Calculated properties

Q: What does HSE06 give for Ge2SiN4 (space group Imma) (-1.5% (001) biaxial strain)?
A: The theoretical E_gap is 3.62 eV.

Q: What does LDA give for Al3Pt2Lu (space group P6/mmm)?
A: The formation energy from the elements is -0.98 eV per atom.

Q: What does rVV10 give for WHfSSe3 (space group P3m1)?
A: The elastic stiffness c33 is 51.71 GPa, the elastic stiffness c44 is 8.21 GPa and the Poisson's ratio (Voigt–Reuss–Hill average) is 0.291.

Task: estimate the PBEsol result for Al2LaSrSi2 (space group P-3m1) (remark: doubtful).
Answer: free-carrier plasma energy in the ab plane 3.441 eV

Q: What does r2SCAN give for ordered FeAl1.5Ga0.5 (space group C2)?
A: The minimum first-shell distance around Ga is 2.495 Å and the distance from gallium to the furthest atom in its first coordination sphere is 2.680 Å.

Task: estimate the r2SCAN result for IrCdRbBr4Cl2 (space group C2) (+3.6% (100) biaxial strain, out-of-plane dimension fixed).
Answer: E_strain 8.937 meV per atom and mean in-plane normal stress in the tension-positive convention 1.095 GPa

Q: What does LDA give for AlB4P4Sb (space group Imm2)?
A: The DOS within ~0.2 eV of EF is 0.038 states/eV per atom.

Q: What does PBEsol give for CuCo2Pt6W3 (space group Cmmm)?
A: The formation energy from the elements is -0.18 eV per atom.